Simulation summary

[r²SCAN ΔSCF on r²SCAN+rVV10 geometries] uncovered (0001) face of cobalt, surface Co atom (bonded to 9 Co, and to Ru of the adsorbate; 0.1 Å above the adsorbate-free surface's top heavy atom; one of 2 alike) beside intact adsorbed (benzene)(1,3-cyclohexadiene)ruthenium, surface coverage 1.19 nm⁻² (remark: its lab check passed, but had no case like this; partly dissociated, with a bond stretched by over 18%; about the mean of a spin-split line): core-level Co 2p3/2 binding-energy shift (relative to the substrate's own line) = -0.08 eV, initial-state part of the Co 2p3/2 shift (relative to the substrate's own line) = -0.07 eV, final-state (screening) part of the Co 2p3/2 shift (relative to the substrate's own line) = -0.01 eV